Calculated properties

When the etch step (*O)2SiF2 + HF(g) + NH3(g) → (*O)SiF3 + *OH + NH3(g) (HF breaking the Si-O back bond, with NH3 as the proton's relay; once the site has reacted with 1 HF) on α-cristobalite SiO2(101) with 4.9 F per nm² (1.63 nm² cell) is calculated with r2SCAN+rVV10 (remark: the saddle covers only a later part of the step; so low a frequency is only rough), the lower bound on the magnitude of the TS imaginary frequency is 190 cm-1. When the etch step (*Si)SiH3 + HF(g) + H2O(g) → *SiH + H2O(g) + SiH3F(g) (HF breaking the last Si-Si back bond, with H2O as the proton's relay) on H-Si(111) surface with each top Si atom singly terminated (cell area 1.15 nm²) is calculated with r2SCAN+rVV10 (remark: so low a frequency is only rough), the lower bound on the magnitude of the TS imaginary frequency is 112 cm-1.